First-principles data

## tetragonal Mn2IrCo2NiGa2 (P-4m2), platinum incorporated on the nickel sublattice (Pt_Ni), site fraction 1/4
PBEsol+DMFT results
largest lasting moment of a d shell in the paramagnet: 3.481 μB
largest instantaneous moment of a d shell: 3.656 μB